Calculated properties

1. Hf₂VRh [I4₁/amd]: RPBE calculated band gap 0.00 eV